| Formula | System | Theory | Remark | Result |
|---|---|---|---|---|
| a free-standing (011) film of 8 cation layers cut from polar orthorhombic (Pca21) Hf0.5Zr0.5O2 | polar axis c, Hf and Zr in alternate planes, with 2 × (OH⁻ added on the positive face and H⁺ added on the negative face) per 37 Å² cell | r2SCAN+rVV10 | not checked against measurements; includes the effect of the field from its faces' net charge; rough, as the bare film leaves this phase | energy change from the bare film (per pair of charges put on the faces, taking up H2O, negative if favorable) -1.133 eV |
| a free-standing (110) film of 8 cation layers cut from cubic (Fm-3m) ZrO2 | with 3 H2O taken up on each face per 36 Å² cell | PBEsol on r2SCAN+rVV10 geometries | the same calculation in r2SCAN+rVV10 missed its lab check; the film left that phase as it relaxed, and what it became depends on the search; rough, as the bare film leaves this phase | energy change from the bare film (per H2O taken up, negative if favorable) -1.295 eV |